First-principles data

DFT (PBEsol) predicts that GaBPSb (P3m1) (-1.5% [0001] uniaxial strain) has a bulk modulus K of 97 GPa.
PET-OMAD-S (machine-learned potential) predicts that the Mg-Be compound MgBe7 (P-6m2) has a bulk modulus K of 94 GPa.